DFT results

1. FeIr2Cd3 (P4/mmm): PBEsol+DMFT (remark: not the ground state) largest lasting moment of a d shell in the paramagnet 2.674 μB, largest instantaneous moment of a d shell 2.782 μB
2. PdTe2 (P-3m1), -2.25% uniaxial deformation along [0001]: PBEsol+DMFT largest lasting moment of a d shell in the paramagnet 0.030 μB, largest instantaneous moment of a d shell 0.811 μB, mass enhancement of the quasiparticles 1.019